{"formula": "monoclinic Ta2N3Cl", "sg": "#12", "xc": "DFT (r2SCAN)", "remark": "the crystal is unstable", "energy given off on taking up solid Cu [eV per Cu atom]": 0.10}
{"formula": "trigonal CsZr2N3", "sg": "#164", "xc": "DFT (r2SCAN)", "energy given off on taking up solid Cu [eV per Cu atom]": 0.00, "mass that the first step takes up as Cu [%]": 0.0}